Calculated properties

GGA-PBE predicts that C1 Ge3 Si4 (space group P4̄3m, cubic) (+1% axial strain in the [111] direction) has a density of electronic states g(E) within roughly 0.2 eV on either side of the Fermi level of 0.059 states/eV per atom, a total energy per atom referenced to zero strain of 1.017 meV atom⁻¹ and an applied uniaxial stress (σ > 0 for tension) of 1.804 GPa.
TPSS gives N3 Nb1 Ti1 V1 (space group Imm2, orthorhombic) a density of electronic states g(E) within roughly 0.2 eV on either side of the Fermi level of 0.485 states/eV per atom, a spin polarisation in the vicinity of the Fermi level of 13.68 % and a largest atomic spin magnetic moment of 1.080 μ_B.
LDA gives Cu4 Li1 Y1 (space group F4̄3m, cubic) (-2.25% axial strain in the [110] direction) a density of electronic states g(E) within roughly 0.2 eV on either side of the Fermi level of 0.558 states/eV per atom, a total energy per atom referenced to zero strain of 2.486 meV atom⁻¹ and an applied uniaxial stress (σ > 0 for tension) of -2.873 GPa.
vdW-DF-cx predicts that MnPtTe2 (space group Pmma) (-1% uniaxial strain along [100]) has a density of electronic states g(E) within roughly 0.2 eV on either side of the Fermi level of 0.699 states/eV per atom, a spin polarisation in the vicinity of the Fermi level of -14.72 % and a largest atomic spin magnetic moment of 3.113 μ_B.
GGA-PBE predicts that In1 Pd2 (space group P6₃/mmc, hexagonal) has a density of electronic states g(E) within roughly 0.2 eV on either side of the Fermi level of 0.378 states/eV per atom.
GGA-PBEsol gives Sb1 Sm1 Te1 (space group P4/nmm, tetragonal) (shear strain of +1.5% between the [110] and [001] directions) a density of electronic states g(E) within roughly 0.2 eV on either side of the Fermi level of 3.119 states/eV per atom, a spin polarisation in the vicinity of the Fermi level of 84.79 %, a largest atomic spin magnetic moment of 5.313 μ_B, a total energy per atom referenced to zero strain of 0.291 meV atom⁻¹ and a shear stress τ of 0.232 GPa.
GGA-PBE gives Ni5Ga3 (space group Cmmm) a density of electronic states g(E) within roughly 0.2 eV on either side of the Fermi level of 0.499 states/eV per atom.
GGA-PBEsol predicts that Pb1 Si1 Sn2 (space group R3m, rhombohedral) has a density of electronic states g(E) within roughly 0.2 eV on either side of the Fermi level of 0.160 states/eV per atom and a Fermi-surface average of vF of 6.129 10⁵ m/s.
GGA-PBEsol predicts that As2 Cu1 K4 (space group R3̄m, rhombohedral) (remark: doubtful) has a density of electronic states g(E) within roughly 0.2 eV on either side of the Fermi level of 0.581 states/eV per atom.
SCAN gives Br2 In1 P2 V1 (space group P6̄m2, hexagonal) a density of electronic states g(E) within roughly 0.2 eV on either side of the Fermi level of 0.535 states/eV per atom.
SCAN predicts that Ge1 Si1 Ta1 Zr1 (space group Pm, monoclinic) has a density of electronic states g(E) within roughly 0.2 eV on either side of the Fermi level of 0.438 states/eV per atom.
LDA gives MoNbCN (space group Pm) (on the lattice of TaNbCN) a density of electronic states g(E) within roughly 0.2 eV on either side of the Fermi level of 0.453 states/eV per atom.